1. O interstitial in amorphous InGaZnO4, charge 0, as a peroxide ion, with O bonded to Ga at 2.04 Å, Zn at 2.16 Å, In at 2.27 Å, and O bonded to Ga at 2.06 Å, Ga at 2.15 Å, In at 2.42 Å: r2SCAN (remark: a learned potential made the glass) oxygen–oxygen bond length 1.539 angstrom, harmonic wavenumber of the highest localised defect vibration (host immobilised) 806 cm-1, mean QTAIM charge of those O atoms -0.74 e